DFT results

SnF2 (P41212); HSE06; computed band gap: 4.28 eV
NbMo₃Se₈ (P6̄m2); rev-vdW-DF2; cell volume per atom: 20.8 Å³ per atom
thortveitite-type In2Ge2O7 (C2/m), at 6 GPa; revPBE (remark: doubtful); harmonic average of the effective mass of holes over crystal directions: 1.301 mₑ
AlYLu₂O₆ (R32); PBE; computed band gap: 2.81 eV
FeO (iron(II) oxide) (Fm3̄m), initially R3̄m; r2SCAN; magnetic moment per atom: 2.00 μ_B/atom
Pb₂HfNbO₆ (P4/mmm); MACE-MPA-0 (machine-learned potential); cell volume per atom: 14.2 Å³ per atom
Cd2Na (P63/mmc), at 6 GPa; PBEsol; cell volume per atom: 19.7 Å³ per atom
Ga2Al3P2As3 (Cm); BLYP; harmonic average of the effective mass of holes over crystal directions: 0.189 mₑ
chalcopyrite cadmium silicon arsenide; SevenNet-l3i5+D3(BJ) (machine-learned potential) (remark: without LO-TO splitting); highest-frequency Γ mode without LO–TO splitting: 348 1/cm
Mg₂Cd₃Zn₃O₈ (P3m1), -1.2% [0001] uniaxial strain; PBEsol; a-axis lattice constant: 3.371 Å; c lattice constant: 21.78 Å; ρ_calc: 5.502 g/cm³; average distance from each atom to its closest neighbor: 2.001 Å; minimum first-shell coordination distance d_min of Zn: 1.946 Å; maximum distance from Zn to its first-shell neighbors: 2.021 Å
Ni₃SnO₆ (R3); PBE+U; E_form: -1.32 eV atom⁻¹
GeSi₂O₆ (C2); HSE06@PBE; computed band gap: 6.68 eV
LaB₅C (P4mm); PBEsol; total DOS at the Fermi energy: 0.209 states/eV per atom
GeSi4C4Sn (Imm2); MACE-MPA-0 (machine-learned potential); polycrystalline shear modulus in the Voigt-Reuss-Hill approximation: 81.47 GPa; modulus of elasticity (Hill average): 206.8 GPa
Hf3TiO8 (Immm), -3% uniaxial strain along [100]; PBEsol; harmonic average of the effective mass of holes over crystal directions: 2.293 mₑ; uniaxial stress σ (positive in tension): -12.49 GPa
ScInGa2O6 (R3), -1.5% biaxial strain in the (0001) plane; PBE; strain energy: 6.168 meV/atom; average in-plane normal stress (+ tensile, − compressive): -5.628 GPa